At the r²SCAN+rVV10 level, Ir2Ni2S5 in P6_3/mmc, No. 194 shows a magnetization M of 0.00 μB/atom.